Q: What does rev-vdW-DF2 give for rhombohedral As$_2$S$_2$Se (R-3m, #166)?
A: The bulk modulus B$_0$ is 41 GPa.

Task: estimate the PBEsol result for Ag3AlGa2S6 (P31m) (P31m order with 67% unlike pairs).
Answer: volume per atom 18.2 Å^3/atom

Task: estimate the r2SCAN result for Ti4PbC2Se (P-6m2).
Answer: density ρ 7.155 g/cc, mean distance to the closest neighbouring atom 2.326 Å, unit-cell parameter a 3.243 Å, lattice parameter c 12.78 Å and mean distance between the lead site and the 12 closest atoms 3.143 Å

Q: What does r2SCAN give for Re5In (Cmmm)?
A: The bulk modulus B$_0$ is 293 GPa.

Q: What does PBEsol give for cubic AuSbAs (P2$_1$3, #198) (at 2 GPa)?
A: The reflectivity R(λ = 589 nm) is 61.65 %, the refractive index at a wavelength of 589 nm is 3.833, the extinction coefficient k at 589 nm is 4.076, the refractive index at a wavelength of 193 nm is 1.107 and the extinction coefficient k at 193 nm is 2.062.

Task: estimate the r2SCAN result for trigonal Ga$_2$SiGeO$_6$ (P31m, #157) (at 9 GPa).
Answer: volume per atom 11.4 Å^3/atom

Task: estimate the RPA@r²SCAN result for monoclinic LaTlInSbSe$_4$ (P2/m, #10).
Answer: enthalpy of formation -0.90 eV per atom

Task: estimate the B1WC result for orthorhombic CdHg$_3$Se$_2$Te$_2$ (Cmm2, #35) (on the lattice of MgHg3Se2Te2) (remark: doubtful: the k-mesh, or the interpolation on it, may be too coarse).
Answer: theoretical band gap 0.41 eV

Q: What does HISS+SOC give for hexagonal AuSi (P6$_3$/mmc, #194)?
A: The N(E) within ~0.2 eV of E$_F$ is 0.286 states/eV per atom and the mean magnitude of the group velocity on the Fermi surface is 10.37 10⁵ m/s.

Task: estimate the r2SCAN result for LaYNi4Ga2 (P-6m2).
Answer: N(E) within ~0.2 eV of E$_F$ 0.607 states/eV per atom

Q: What does MVS give for La2Y4Li5Cu (I4/mmm)?
A: The N(E) within ~0.4 eV of E$_F$ is 1.001 states/eV per atom.

Task: estimate the rVV10 result for orthorhombic AgNCO (Cmcm, #63) (at 8 GPa).
Answer: theoretical minimum direct band gap 1.996 eV